DFT results

| crystal | space group | case | method | remark | principal ¹³⁹La hyperfine value (smallest in size) [MHz] | principal ¹³⁹La hyperfine value (middle in size) [MHz] | principal ¹³⁹La hyperfine value (largest in size) [MHz] |
|---|---|---|---|---|---|---|---|
| hexagonal lanthanum(III) oxide | #164 | substitutional chromium on the lanthanum site, charge -1, spin 2, about C1 symmetry, nucleus: La with 7 O at 2.34 to 2.80 Å, 4.03 Å from the atom with the most spin | DFT-HSE06 | hardly checked against measurements for such a metal; the isotropic part lacks core polarization | 1.32 | 1.52 | 2.19 |
| monoclinic zirconium oxide | - | pair made of substitutional lanthanum on the zirconium site and a hydrogen interstitial defect, charge -1, spin 1/2, about C1 symmetry, nucleus: La with 7 O at 2.26 to 2.46 Å, part of the defect, 3.61 Å from the atom with the most spin | DFT-HSE06 | hardly checked against measurements for such a metal; this charge is never the stable one; the isotropic part lacks core polarization | -2.86 | -3.89 | -4.49 |
| ferroelectric orthorhombic hafnium dioxide | - | pair made of substitutional lanthanum on the hafnium site and substitutional lanthanum on the hafnium site, charge -1, spin 1/2, about C1 symmetry, nucleus: La with 8 O at 2.21 to 3.02 Å, part of the defect, 4.72 Å from the atom with the most spin | DFT-HSE06 | this charge is never the stable one; the defect's images may have set the spin's place; the electron may be partly the host's own; the isotropic part lacks core polarization | 12.0 | 12.2 | 60.1 |